First-principles data

- gaseous SiMe2(NHSiMe3), name: dimethyl(trimethylsilylamido)silicon: binary-encounter-Bethe (BEB) theory on Hartree-Fock orbitals with an ωB97M-V threshold (remark: this method missed its lab check) peak total electron-impact ionization cross section 23.2 Å²
- α-cristobalite SiO2(101) with 4.9 single silanols per nm², band of the O-H stretch of weakly hydrogen-bonded OH bonded to Si (the lower in wavenumber of 2 such; one mode per cell) at the reacting site before the step O-H* + GaMe3 → O-GaMe2* + CH4, 1.6 nm² cell: DFT (PBEsol) (remark: such values missed their lab check in r2SCAN+rVV10) harmonic wavenumber 3493 cm-1
- one Ga atom on substrate-free monolayer 1H-MoSe$_2$ with an isolated O_Se point defect in the top Se sublayer, relaxed adsorption geometry, approach from above: r2SCAN+rVV10 (remark: the spin state depends on the k-mesh) Hirshfeld moment of Ga 0.00 μB, net spin moment 1 μB
- clean Si(100) (p(2×2), buckled dimers), one impact of a neutral 5 eV F atom, arriving at 90° to the surface plane, directed at a point 0.1 Å from the highest silicon atom, line of approach 0.10 Å from top Si and 1.82 Å from Si 1.4 Å down from the top, target at 0 K, as the force on the impinging particle reaches its maximum: PBEsol on r2SCAN geometries (remark: not checked against measurements; one trajectory, not a mean) potential energy (relative to the slab at rest and the projectile far away) 1.29 eV
- beta-Ga$_2$O$_3$ in C2/m, bismuth-on-gallium substitution, uncharged, at the octahedral gallium position: DFT (PBEsol) on-site force constant of Bi (softest direction) 13.7 eV/Å², on-site force constant of Bi (intermediate direction) 18.3 eV/Å², on-site force constant of Bi (stiffest direction) 21.0 eV/Å²
- CaTiO$_3$ perovskite (1 Sc replacing Ti, 1 H interstitial, 8-f.u. cell), most favorable arrangement found, cell and ions relaxed, space group P1, referred to pseudo-cubic axes a ≤ b ≤ c: DFT (PBEsol) (remark: the same calculation in PBEsol on the r2SCAN+rVV10 structure missed its lab check) optical permittivity along a 5.83, optical permittivity along b 5.57, optical permittivity along c 5.60
- gas-phase ion-pair formation e⁻ + Zr(NH2)2(NMe2) → Zr(NH2)2⁻ + NMe2⁺ (rearranged) + e⁻: B2GP-PLYP-D3(BJ)//ωB97X-D3(BJ) (remark: not checked against measurements; spin-contaminated) thermochemical threshold energy at 0 K 9.37 eV
- InP, indium on the phosphorus site, charge +3, spin 1/2, about Cs symmetry, nucleus: P with 4 In at 2.56 to 2.60 Å, 3.31 Å from the atom with the most spin, mean of 2 alike: PBEsol on HSE06 geometries (remark: this charge is never the stable one; the isotropic part lacks core polarization; in a test radical the isotropic part was over 25% off the all-electron value) isotropic ³¹P hyperfine coupling a 110 MHz, axial ³¹P hyperfine coupling b (A∥ = a + 2b) 22.6 MHz
- Ga$_3$AlP$_4$ in P$\bar{4}$3m, strontium-on-aluminum substitution, ordered alloy: r2SCAN with HSE06 band edges (remark: a charge may not be stable; this method missed its lab check) highest stable charge 1 e
- post-reaction complex for the gas-phase ligand metathesis InH(CH$_3$)$_2$ + AlH$_3$ → InH$_2$(CH$_3$) + AlH$_2$(CH$_3$), calculated as a singlet: ωB97M-V//ωB97X-D3(BJ) (remark: not checked against measurements) enthalpy at 298 K relative to the separated reactants -138.2 kJ/mol
- bare, distorted (100) surface of cubic TaN, Sn atom (bonded to 4 N, and to N of the surface) of intact adsorbed Sn(NMe2)4, adsorbate coverage of 0.65 per nm²: RPBE ΔSCF on r2SCAN+rVV10 geometries (remark: not checked against measurements; the thin slab distorts; the surface is metastable, as it has a lower form; the slab is probably too thin, so it may be 0.4 eV off; at best metastable, as a reacted form is lower) core-level Sn 3d5/2 binding-energy shift (relative to Sn bonded to 4 N in gaseous Sn(NMe2)4, after adding the adsorbate-free surface's work function) -1.61 eV
- AlN, magnesium-on-aluminum substitution next to a hafnium-on-aluminum substitution, charge +1, spin 1/2, about Cs symmetry, nucleus: Hf with 5 N at 2.01 to 2.92 Å, part of the defect, 5.03 Å from the atom with the most spin: DD-PBE0 on HSE06 geometries (remark: the isotropic part lacks core polarization) isotropic ¹⁷⁷Hf hyperfine coupling a 4.88 MHz, axial ¹⁷⁷Hf hyperfine coupling b (A∥ = a + 2b) 0.60 MHz
- extra Y atom in organosilicate glass (SiCOH) with one methyl group to each Si, +2 charge state, Fermi level at the middle of the gap, averaged over supercells using the most stable site in each: PBEsol on r2SCAN geometries (remark: not checked against measurements; the glass is a bond-switching model) solution energy (against bulk Y) 1.36 eV, solution energy (against a free Y atom) -3.25 eV
- Cu(CF3C(O)CC(CF3)O)(cod) adsorbed on Al/Cu-terminated θ-CuAl2(101), cod: 1,5-cyclooctadiene: RPBE//rev-vdW-DF2 (remark: the same calculation in rev-vdW-DF2 missed its lab check; some starts fell apart, so it may be short-lived) formation energy (against Cu(s), CH4(g), H2O(g), HF(g) and H2(g)) 21.57 eV
- YAl$_3$N$_4$ in Cm, niobium-on-aluminum substitution, ordered alloy, Wyckoff position 2a, coordinated by 4 N at an average distance of 1.95 Å: r2SCAN with HSE06 band edges (remark: less sure for a partly filled d or f shell; the host's gap may be too narrow) transition level above valence band (+2/+1) 2.52 eV, transition level below conduction band (+2/+1) 1.19 eV, transition level above valence band (+1/0) 2.89 eV, transition level below conduction band (+1/0) 0.82 eV
- polar orthorhombic Hf$_{0.5}$Zr$_{0.5}$O$_2$ (space group 29) with cation-site Zn at 3.12% and compensating O vacancies on 1.56% of the O sublattice, polar-phase (111) in-plane lattice, ε$_∥$ = 0%, this phase in its lowest-energy epitaxial orientation, single quasirandom Zr$_{16}$Hf$_{15}$ZnO$_{63}$ supercell: DFT (PBEsol) (remark: not checked against measurements) shortest edge of the pseudocubic cell 5.038 Å, middle edge of the pseudocubic cell 5.066 Å, longest edge of the pseudocubic cell 5.241 Å